Simulation summary

## NiNbS2 in P63mc
r²SCAN results
remark: the magnetic order is undecided
magnetic moment: 0.1 μB per atom

## Li4ZnIrO6 in C2
r²SCAN results
signed distance to the hull of all other phases (positive above): 19 meV per atom

## CuPt2Pd in P4/mmm
r²SCAN results
calculated energy gap: 0.0 eV

## Rh6Gd2B in Fm-3m
r²SCAN results
incompressibility: 186 GPa

## SrNb3O6 in P6322
r²SCAN results
ρ: 5.37 g/cc
signed distance to the hull of all other phases (positive above): 34 meV per atom
atomization energy per atom: 6.66 eV atom⁻¹
electronic density of states at the Fermi level N(EF): 0.29 per eV per atom

## InRbSb2 in P42/ncm
r²SCAN+rVV10 results
average volume per atom: 39 Å3/atom

## cesium hexafluorobismuthate (CsBiF6) in Cmcm
GGA-PBE results
ρ: 2.57 g/cc
signed distance to the hull of all other phases (positive above): 16 meV per atom
atomization energy per atom: 3.49 eV atom⁻¹

## BaCl2 in P-62m
r²SCAN+rVV10 results
enthalpy of formation: -3.0 eV atom⁻¹
measured: BaCl2 (Pnma): formation enthalpy = -855 kJ/mol, or -2.954 eV/atom (298 K)

## LaNaS4 in P4/nbm
r²SCANh results
average volume per atom: 23 Å3/atom

## Na2Fe2MoO5 in C2
r²SCAN+U results
enthalpy of formation: -1.8 eV atom⁻¹

## LiMn2AgAs2 in P4/nmm
HSE results
calculated min. direct gap: 1.53 eV
ρ: 5.35 g/cc

## Sr2Ni3Sb2O12 in C2/m
r²SCAN results
average volume per atom: 13 Å3/atom

## NiBa2F6 in I4/mmm
r²SCAN results
incompressibility: 69 GPa

## NFO (NiFe2O4) in R3m
r²SCAN+U results
ρ: 5.25 g/cc
measured: NiFe2O4 (spinel, Fd-3m): density = 5.38 g/cm³ (298 K)

## NbVF6 in I4/mmm
r²SCAN+U+rVV10 results
enthalpy of formation: -3.1 eV atom⁻¹

## lanthanum triiodide (LaI3) in Fddd
r²SCAN results
magnetic moment: 0.0 μB per atom